{"formula": "K₂UO₄", "sg": "Cmmm", "xc": "hybrid DFT (HSE06)", "calculated band gap E_g [eV]": 4.03}
{"formula": "Ge-III", "case": "biaxial ε_∥ = +3%, (100) plane", "xc": "DFT (LDA)", "strong-absorption edge at α = 10 × 10⁴ cm⁻¹ [eV]": 0.957, "reflectance R at λ = 589 nm [%]": 64.53, "n at 589 nm": 5.471, "extinction coefficient k at 589 nm": 4.452, "n at 193 nm": 0.753, "extinction coefficient k at 193 nm": 2.447, "lab value": "unstrained Ge (Fd-3m): refractive index = 4.2 (at 2100 nm)"}
{"formula": "B2 VRu", "sg": "Pm-3m", "case": "at 12 GPa", "xc": "HISS", "density of states within about 0.2 eV of the Fermi energy [states/eV per atom]": 1.075, "average Fermi velocity [10⁵ m/s]": 4.459}
{"formula": "CsCr₅Te₈", "sg": "C2/m", "case": "at p = 0.5 GPa", "xc": "PBEsol+DMFT", "calculated band gap E_g [eV]": 0.00}